| Crystal | System | Functional | Result |
|---|---|---|---|
| an isolated pair of neutral He and Fe atoms | lowest electronic state found, spin-unrestricted | scalar-relativistic r²SCAN | ⟨S**2⟩ at r = 0.05 Å 2.00; ⟨S**2⟩ at r = 0.07 Å 2.00; ⟨S**2⟩ at r = 0.1 Å 2.00; ⟨S**2⟩ at r = 0.125 Å 2.00; ⟨S**2⟩ at r = 0.15 Å 2.00; ⟨S**2⟩ at r = 0.2 Å 2.01 |
| pair of neutral Ag and Cs atoms in vacuum | spin-polarized (unrestricted), lowest state found | scalar-relativistic r²SCAN | ⟨S**2⟩ at r = 2.4 Å 0.00; ⟨S**2⟩ at r = 2.6 Å 0.00 |
| pair of neutral Na and Rh atoms in vacuum | spin-polarized (unrestricted), lowest state found | scalar-relativistic r²SCAN | ⟨S**2⟩ at r = 0.2 Å 2.00; ⟨S**2⟩ at r = 0.25 Å 2.00; ⟨S**2⟩ at r = 0.3 Å 0.00; ⟨S**2⟩ at r = 0.35 Å 0.00; ⟨S**2⟩ at r = 0.4 Å 0.00; ⟨S**2⟩ at r = 0.45 Å 0.00 |
| pair of neutral Kr and W atoms in vacuum | spin-polarized (unrestricted), lowest state found | scalar-relativistic r²SCAN | ⟨S**2⟩ at r = 0.35 Å 2.01; ⟨S**2⟩ at r = 0.4 Å 2.01; ⟨S**2⟩ at r = 0.45 Å 2.01; ⟨S**2⟩ at r = 0.5 Å 2.07; ⟨S**2⟩ at r = 0.6 Å 2.02; ⟨S**2⟩ at r = 0.7 Å 2.01 |
| pair of neutral Tc and Ba atoms in vacuum | spin-polarized (unrestricted), lowest state found | scalar-relativistic r²SCAN | ⟨S**2⟩ at r = 0.8 Å 0.76; ⟨S**2⟩ at r = 0.9 Å 0.75; ⟨S**2⟩ at r = 1 Å 0.75; ⟨S**2⟩ at r = 1.1 Å 0.75; ⟨S**2⟩ at r = 1.2 Å 0.76; ⟨S**2⟩ at r = 1.3 Å 0.75 |
| an isolated pair of neutral F and Ge atoms | lowest electronic state found, spin-unrestricted | scalar-relativistic r²SCAN | ⟨S**2⟩ at r = 0.15 Å 3.75; ⟨S**2⟩ at r = 0.2 Å 0.76; ⟨S**2⟩ at r = 0.25 Å 0.76; ⟨S**2⟩ at r = 0.3 Å 0.75; ⟨S**2⟩ at r = 0.35 Å 0.75; ⟨S**2⟩ at r = 0.4 Å 0.75 |
| pair of neutral Ti and W atoms in vacuum | spin-polarized (unrestricted), lowest state found | scalar-relativistic r²SCAN | ⟨S**2⟩ at r = 1.3 Å 0.00; ⟨S**2⟩ at r = 1.4 Å 0.00; ⟨S**2⟩ at r = 1.5 Å 2.01; ⟨S**2⟩ at r = 1.6 Å 2.01; ⟨S**2⟩ at r = 1.8 Å 1.13; ⟨S**2⟩ at r = 2 Å 2.20 |
| pair of neutral Ne and Ru atoms in vacuum | spin-polarized (unrestricted), lowest state found | scalar-relativistic r²SCAN | ⟨S**2⟩ at r = 0.5 Å 2.21; ⟨S**2⟩ at r = 0.6 Å 2.16; ⟨S**2⟩ at r = 0.7 Å 2.10; ⟨S**2⟩ at r = 0.8 Å 2.01; ⟨S**2⟩ at r = 0.9 Å 2.02; ⟨S**2⟩ at r = 1 Å 2.03 |
| pair of neutral C and Sr atoms in vacuum | spin-polarized (unrestricted), lowest state found | scalar-relativistic r²SCAN | ⟨S**2⟩ at r = 1.5 Å 0.00; ⟨S**2⟩ at r = 1.6 Å 0.00; ⟨S**2⟩ at r = 1.8 Å 2.01; ⟨S**2⟩ at r = 2 Å 6.00 |
| pair of neutral Br and Zr atoms in vacuum | spin-polarized (unrestricted), lowest state found | scalar-relativistic r²SCAN | ⟨S**2⟩ at r = 2.2 Å 1.43 |
| pair of neutral Cr and Y atoms in vacuum | spin-polarized (unrestricted), lowest state found | scalar-relativistic r²SCAN | ⟨S**2⟩ at r = 0.6 Å 0.75; ⟨S**2⟩ at r = 0.7 Å 0.75; ⟨S**2⟩ at r = 0.8 Å 0.76; ⟨S**2⟩ at r = 0.9 Å 0.76; ⟨S**2⟩ at r = 1 Å 0.75; ⟨S**2⟩ at r = 1.1 Å 0.75 |
| pair of neutral Ba and Pb atoms in vacuum | spin-polarized (unrestricted), lowest state found | scalar-relativistic r²SCAN | ⟨S**2⟩ at r = 2.6 Å 2.01; ⟨S**2⟩ at r = 2.8 Å 2.01 |